crystal & system & theory & remark & result \\
\hline
gas-phase reaction Zr(N(CH3)2)4 + SiH(NH2)3 → ZrH(N(CH3)2)3 + Si(NH2)3(N(CH3)2) & second reactant: a molecular model of a hydride on nitride; surface modeled: silicon nitride & ωB97X-D3(BJ) & another of the model's groups binds in the highest saddle, which may lie too low & entropy change from separated reactants to the transition state on the singlet potential energy surface at 298 K and 1 bar -241.3 J/(mol K); ZPVE term in the enthalpy barrier for the singlet channel with respect to infinitely separated reactants 16.6 kJ mol⁻¹ \\
gas-phase reaction between OsO₄ and NH₃ yielding the addition product OsO₂(NH₂O)(OH) & - & ωB97X-D3(BJ) & - & entropy change from separated reactants to the transition state on the singlet potential energy surface at 298 K and 1 bar -137.3 J/(mol K); ZPVE term in the enthalpy barrier for the singlet channel with respect to infinitely separated reactants 3.0 kJ mol⁻¹ \\
gas-phase reaction between VOCl₃ and N₂H₄ yielding the addition product V(NH₂NH)(OH)Cl₃ & - & ωB97X-D3(BJ) & - & entropy change from separated reactants to the transition state on the singlet potential energy surface at 298 K and 1 bar -178.8 J/(mol K); ZPVE term in the enthalpy barrier for the singlet channel with respect to infinitely separated reactants -4.8 kJ mol⁻¹ \\
gas-phase proton-transfer reaction ZrCl₄ + CH₃OH → Zr(CH₃O)Cl₃ + HCl & - & ωB97X-D3(BJ) & - & entropy change from separated reactants to the transition state on the singlet potential energy surface at 298 K and 1 bar -149.7 J/(mol K); ZPVE term in the enthalpy barrier for the singlet channel with respect to infinitely separated reactants -9.1 kJ mol⁻¹ \\
abstraction reaction CuI(g) + CH₃(g) → Cu(g) + CH₃I(g) & - & ωB97X-D3(BJ) & - & entropy of activation at 298 K and 1 bar (doublet pathway, from separated reactants) -127.9 J/(mol K); ΔZPE‡ (doublet, relative to separated reactants) 10.1 kJ mol⁻¹ \\
the gas-phase oxidative addition RhCl(CO) + CH4 → RhH(CH3)Cl(CO) & - & ωB97X-D3(BJ) & - & entropy change from separated reactants to the transition state on the singlet potential energy surface at 298 K and 1 bar -129.0 J/(mol K); ZPVE term in the enthalpy barrier for the singlet channel with respect to infinitely separated reactants -0.3 kJ mol⁻¹ \\
the gas-phase ligand exchange Zn(CH3)2 + Zn(C2H5)2 → Zn(C2H5)(CH3) + Zn(C2H5)(CH3) & - & ωB97X-D3(BJ) & - & entropy change from separated reactants to the transition state on the singlet potential energy surface at 298 K and 1 bar -166.5 J/(mol K); ZPVE term in the enthalpy barrier for the singlet channel with respect to infinitely separated reactants 1.7 kJ mol⁻¹ \\
gas-phase reaction Al(CH3CH(CH3)O)(CH3)2 + Si(OCH3)(OSiH3)3 → Al(OSi(OSiH3)3)(CH3)2 + CH3CH(CH3)OCH3 & second reactant: a molecular model of a methoxy group; surface modeled: silica & ωB97X-D3(BJ) & - & entropy change from separated reactants to the transition state on the singlet potential energy surface at 298 K and 1 bar -253.0 J/(mol K); ZPVE term in the enthalpy barrier for the singlet channel with respect to infinitely separated reactants 2.4 kJ mol⁻¹ \\